Simulation summary

formula & symmetry & case & method & result \\
\hline
Lu0.375Sc0.625VO4 & I41/amd & random alloy & r²SCAN & mean nearest neighbour distances (Lu–O) 2.31 Å; mean nearest neighbour distances (Sc–O) 2.26 Å \\
IrAl0.733Sc0.267 & Pm-3m & random alloy & r²SCAN & mean nearest neighbour distances (Ir–Al) 2.63 Å; mean nearest neighbour distances (Ir–Sc) 2.69 Å \\
Pt₀.₇₆₂Ir₀.₂₃₈S₂ & No. 164 & random solid solution & r2SCAN+rVV10 & mean nearest neighbour distances (Pt–S) 2.39 Å; mean nearest neighbour distances (Ir–S) 2.36 Å \\
Hf0.952Cr0.048Se2 & P-3m1 & random alloy & r2SCAN+rVV10 & mean nearest neighbour distances (Hf–Se) 2.67 Å; mean nearest neighbour distances (Cr–Se) 2.59 Å \\
Bi8Te4.5Se4.5 & R-3m & random alloy & r2SCAN+rVV10 & mean nearest neighbour distances (Bi–Te) 3.13 Å; mean nearest neighbour distances (Bi–Se) 3.01 Å \\
Ni0.75Zn0.25TiO3 & R-3 & random alloy & r2SCAN+U & mean nearest neighbour distances (Ni–O) 2.08 Å; mean nearest neighbour distances (Zn–O) 2.12 Å \\
Sn₀.₇₅Pt₀.₂₅O₂ & No. 136 & random solid solution & r²SCAN & mean nearest neighbour distances (Sn–O) 2.06 Å; mean nearest neighbour distances (Pt–O) 2.02 Å \\
Y₅Si₀.₇₅Ga₂.₂₅ & No. 193 & random solid solution & r²SCAN & mean nearest neighbour distances (Y–Si) 3.05 Å; mean nearest neighbour distances (Y–Ga) 3.07 Å \\